compound, symmetry, case, theory, remark, result
InMgSbSn, P4mm, -1.5% strain applied along the [001] axis, PET-MAD-S 1.6 (machine-learned potential), -, ΔE vs. the undeformed cell 0.842 meV per atom; uniaxial stress (tension positive) -0.530 GPa
kesterite CZTS, -, -3.6% axial strain along [110] at fixed cross-section, MACE-MPA-0+D3(BJ) (machine-learned potential), -, ΔE vs. the undeformed cell 9.761 meV per atom; uniaxial stress (tension positive) -4.516 GPa
LuP₅Y₄, I4/m, +1% (001) biaxial strain, PET-OMat-S (machine-learned potential), -, ΔE vs. the undeformed cell 2.923 meV per atom; average in-plane stress (σxx + σyy)/2 (tensile > 0) 2.028 GPa
Ga₃In₂P₄Sb, Cm, +2.4% axial strain along [010] at fixed cross-section, PET-OMat-S (machine-learned potential), -, ΔE vs. the undeformed cell 4.678 meV per atom; uniaxial stress (tension positive) 2.523 GPa
As₄CdGa₄Se, R3m, +2% strain applied along the [112̄0] axis, DFT-PBEsol, -, ΔE vs. the undeformed cell 2.538 meV per atom; uniaxial stress (tension positive) 1.798 GPa
TiNbMoAl2, P-1, -1% uniaxial strain along [001], PET-OMAD-S (machine-learned potential), -, ΔE vs. the undeformed cell 0.710 meV per atom; uniaxial stress (tension positive) -1.426 GPa
rhombohedral graphite (carbon), R3̄m, +1% axial strain along [112̄0] at fixed cross-section, rev-vdW-DF2, -, ΔE vs. the undeformed cell 2.768 meV per atom; uniaxial stress (tension positive) 10.27 GPa
Cs2NiBrCl5, I4mm, -1.2% biaxial strain in the (001) plane, PET-OMat-S (machine-learned potential), -, ΔE vs. the undeformed cell 0.460 meV per atom; average in-plane stress (σxx + σyy)/2 (tensile > 0) -0.182 GPa
Ge₂O₇Sr₃, I4/mmm, +3% axial strain along [110] at fixed cross-section, MACE-MPA-0 (machine-learned potential), -, ΔE vs. the undeformed cell 8.877 meV per atom; uniaxial stress (tension positive) 7.216 GPa
SiO2, Cc, +1.5% biaxial strain in the (001) plane, MACE-MPA-0 (machine-learned potential), -, ΔE vs. the undeformed cell 1.444 meV per atom; average in-plane stress (σxx + σyy)/2 (tensile > 0) 0.964 GPa
Al₇Co₂Ni₃Pt₂, P4/mmm, +2% (001) biaxial strain, DFT-PBEsol, doubtful, ΔE vs. the undeformed cell 1.244 meV per atom
monoclinic magnesium tungstate, -, +0.5% (001) biaxial strain, SevenNet-0 (machine-learned potential), -, ΔE vs. the undeformed cell 0.360 meV per atom; average in-plane stress (σxx + σyy)/2 (tensile > 0) 1.009 GPa
ZrTaSTe3, P3m1, -3% biaxial strain in the (0001) plane, HSE06+D3(BJ), doubtful, ΔE vs. the undeformed cell 17.05 meV per atom
AlCuZr, Imma, +3% strain applied along the [010] axis, PET-OMAD-S (machine-learned potential), -, ΔE vs. the undeformed cell 7.420 meV per atom; uniaxial stress (tension positive) 4.932 GPa
In3Ga5Se5S3, P3m1, -0.75% biaxial strain in the (0001) plane, PET-OMat-S+D3(BJ) (machine-learned potential), -, ΔE vs. the undeformed cell 0.890 meV per atom; average in-plane stress (σxx + σyy)/2 (tensile > 0) -0.762 GPa
Co₄CuTa, F4̄3m, "+4.5% equibiaxial strain in (001), other strain components zero", DFT-PBEsol, -, ΔE vs. the undeformed cell 69.26 meV per atom; average in-plane stress (σxx + σyy)/2 (tensile > 0) 18.44 GPa